Calculated properties

Calculations on the transition state for diffusion of H into the Al-terminated θ-CuAl2(001) surface (H areal density 1.4 × 10¹⁴ cm⁻², lowest-energy subsurface site no deeper than 2.15 Å ↔ lowest-energy site at 2.15–5 Å depth) with rev-vdW-DF2 yield a vertical position of H above the clean surface's outermost atoms of -2.77 Å, a nearest-neighbor H–Al distance of 1.69 Å and a H Bader charge of -0.93 e.
Calculations on hydrogen incorporated at one Si lattice site 4.5 Å beneath the IrSi(011) surface (Si-terminated) (lattice parameters b < a < c, off-centre H in the vacancy, with vacancy formation) with rev-vdW-DF2 (remark: a whole plane shifted sideways, so it may depend on the slab's size) yield a vertical position of H above the clean surface's outermost atoms of -4.13 Å, a H displacement from the ideal lattice site of 1.05 Å, a nearest-neighbor H–Ir distance of 1.73 Å, a H Bader charge of -0.07 e and a maximum atomic displacement d_max in the host of 0.41 Å.
With rev-vdW-DF2, we obtain for subsurface interstitial H under the Si/Ti-terminated Ti5Si3(0001) surface (2.1 H atoms/nm², most stable site 2.15 to 4.3 Å deep) a vertical position of H above the clean surface's outermost atoms of -3.88 Å, a nearest-neighbor H–Ti distance of 2.24 Å and a H Bader charge of -0.66 e.